First-principles data

| Compound | Symmetry | Functional | Mean nearest-neighbour (NN) distance of yttrium for a coordination number of 4 [Å] |
|---|---|---|---|
| barium yttrium lutetium oxide Ba2YLuO5 | P1, #1 | HSE06 | 2.188 |